First-principles data

r2SCAN+rVV10 run on CdI2/MoS2 heterobilayer finished: binding energy = 12.91 meV/Å², spacing = 3.608 Å, interface dipole = -0.101 eV
r2SCAN+rVV10 run on PtSe2/SnSb2Te4 heterobilayer finished: binding energy = 15.37 meV/Å², spacing = 3.429 Å, interface dipole = 0.192 eV
r2SCAN+rVV10 run on PtSTe/MoxW1−xSe2 (x = 0.5) heterobilayer finished: binding energy = 15.99 meV/Å², spacing = 3.694 Å, interface dipole = -0.077 eV
r2SCAN+rVV10 run on Cu2WS4/antimonene heterobilayer finished: binding energy = 12.66 meV/Å², spacing = 3.38 Å, interface dipole = 0.118 eV
r2SCAN+rVV10 run on ZrSe2 on PtTe2 (remark: unreliable, as it has next to no gap) finished: binding energy = 15.02 meV/Å², spacing = 3.503 Å, interface dipole = 0.298 eV
r2SCAN+rVV10 run on PtSe2/Sb2Te3 heterobilayer finished: binding energy = 15.54 meV/Å², spacing = 3.45 Å, interface dipole = 0.138 eV
r2SCAN+rVV10 run on HfS2/WS2 heterobilayer finished: binding energy = 15.76 meV/Å², spacing = 3.402 Å, interface dipole = 0.027 eV
r2SCAN+rVV10 run on GeSe on WSe2 finished: binding energy = 19.87 meV/Å², spacing = 3.39 Å, interface dipole = 0.082 eV
r2SCAN+rVV10 run on WS2/ZrNI heterobilayer finished: binding energy = 16.48 meV/Å², spacing = 3.621 Å, interface dipole = 0.071 eV
r2SCAN+rVV10 run on WTeSe/MoS2 heterobilayer finished: binding energy = 17.72 meV/Å², spacing = 3.449 Å, interface dipole = -0.041 eV
r2SCAN+rVV10 run on ZrSSe/SiH heterobilayer (remark: unreliable, as it has next to no gap) finished: binding energy = 8.68 meV/Å², spacing = 2.743 Å, interface dipole = 0.075 eV
r2SCAN+rVV10 run on SnSe2/CdPSe3 heterobilayer finished: binding energy = 12.35 meV/Å², spacing = 3.545 Å, interface dipole = 0.04 eV